{"compound": "Mg4CuAu3Sn4", "space_group": "P-43m", "method": "DFT-PBE", "E_f [eV per atom]": -0.39}
{"compound": "orthorhombic CsKPb₂Br₆", "space_group": "Amm2", "method": "PET-MAD-S 1.6 (machine-learned potential)", "E_f [eV per atom]": -1.57}
{"compound": "rock-salt sodium chloride", "space_group": "Fm-3m", "method": "LAK", "remark": "doubtful: it includes the strain energy of another functional's geometry", "E_f [eV per atom]": -2.18, "experimental value": "formation enthalpy -411 kJ/mol (298 K, bomb calorimetry)"}
{"compound": "orthorhombic HfNiSi₂", "space_group": "Pmn2₁", "method": "DFT-PBE", "E_f [eV per atom]": -0.57}